Task: estimate the r2SCAN meta-GGA result for a neutral C interstitial in Pt3Au [R-3m] (36-atom cell).
Answer: maximum displacement of a host atom from its unrelaxed position 0.087 angstrom

Task: estimate the r2SCAN meta-GGA result for a (101) slab of FeAuZn [P4/nmm] (11.3 Å film).
Answer: vacuum work function 4.32 eV

Task: estimate the r2SCAN meta-GGA result for the (11-20) surface of SnGe4S2Se3 [R3m] (5.9 Å film) (remark: doubtful: the cells may differ in a second way, such as a distortion that only some of them made, so their differences needn't come from the stated change).
Answer: E_vac − E_CBM 4.12 eV

Task: estimate the r2SCAN meta-GGA result for a (11-20) slab of Ba3As [R-3m] (6.9 Å film).
Answer: calculated band-gap energy 0.00 eV

Task: estimate the DFT-LDA result for Bi substituting for Se in α-GeSe [Pnma] (1 in 16) (remark: doubtful: it includes the strain energy of another functional's geometry).
Answer: substitution energy 1.55 eV

Task: estimate the r2SCAN+D3(BJ)-ATM result for a (110) slab of Zr3GaN [Cmcm] (9.7 Å film).
Answer: density of electronic states g(E) within roughly 0.2 eV on either side of the Fermi level 0.769 states/eV per atom

Task: estimate the SOGGA11 result for Sr5BiAs2 [Fmmm].
Answer: density of electronic states g(E) within roughly 0.4 eV on either side of the Fermi level 0.302 states/eV per atom

Task: estimate the r2SCAN meta-GGA result for a (100) slab of KLaNb2O6 [I-42m] (11.3 Å film).
Answer: density of electronic states g(E) within roughly 0.2 eV on either side of the Fermi level 0.357 states/eV per atom